First-principles data

compound; space group; case; theory; remark; result
CsCl-type nickel monoaluminide; -; Ti-on-Ni substitution, 1-in-16 replacement; v2-sregTM; -; "electronic DOS in a window of about ±0.4 eV centered on the Fermi energy 0.536 states/eV per atom; near-E_F spin polarization -2.62 %; total spin magnetic moment of the cell 1.677 μB; maximum atom-resolved spin moment 0.762 μB"
B2 PdCu; -; -; rMS-RPBEl; -; electronic DOS in a window of about ±0.4 eV centered on the Fermi energy 1.119 states/eV per atom
TaRh2Zn; I4/mmm; Hg-on-Zn substitution, 1-in-8 replacement; r2SCAN+SOC; -; electronic DOS in a window of about ±0.4 eV centered on the Fermi energy 0.320 states/eV per atom
TiMo3Al12; Cm; Nb-on-Mo substitution (site 1 of 3), 1-in-6 replacement; r2SCAN+SOC; doubtful: the average over energy may be far from the value at the Fermi level itself, and can even change the other way; electronic DOS in a window of about ±0.4 eV centered on the Fermi energy 0.361 states/eV per atom
MoSi3C4; Pmm2; Ga-on-Si substitution (site 2 of 2), 16.7% Ga doping; r2SCAN+SOC; -; electronic DOS in a window of about ±0.4 eV centered on the Fermi energy 0.332 states/eV per atom
Sr2Au6Zn3; R-3c; neutral O at an interstitial site, supercell of 44 atoms; vdW-DF2; -; electronic DOS in a window of about ±0.4 eV centered on the Fermi energy 0.324 states/eV per atom
ScZrTiAl; P4/nmm; neutral Zr vacancy, supercell of 32 atoms; r2SCAN meta-GGA; -; electronic DOS in a window of about ±0.4 eV centered on the Fermi energy 1.052 states/eV per atom
Ba5As2; C2/c; -; optB88-vdW; -; electronic DOS in a window of about ±0.4 eV centered on the Fermi energy 0.961 states/eV per atom